DFT results

Q: What does HISS give for a C vacancy near the SiO2/4H-SiC interface, with SiO2 on both polar faces (depth 5.8 Å in 4H-SiC from interface 2, C-face (000-1) 4H-SiC/SiO2, 4-fold Si-coordinated site) (remark: one site in one model; shallow levels aren't counted)?
A: The favoured charge state with the Fermi energy at the 4H-SiC VBM is 2 e and the lowest-formation-energy charge state at the 4H-SiC conduction band minimum is -2 e.